Compound, Symmetry, System, Method, Remark, DOS near E_F (about ±0.2 eV) [states/eV per atom]
Pt2ScSi2 (100) surface, P4/nmm, 5.8 Å thick film, r2SCAN+SOC, doubtful, 0.566